{"compound": "chalcopyrite MgGeAs2", "system": "at 2 GPa", "method": "MACE-MPA-0 (machine-learned potential)", "volume [Å³/atom]": 24.8}
{"compound": "B3 BeTe", "method": "GAM", "volume [Å³/atom]": 23.6}